First-principles data

ZrAuGa (P6$_{3}$/mmc)
functional: PBEsol
remark: without LO-TO splitting
top zone-centre optical mode: 224 cm-1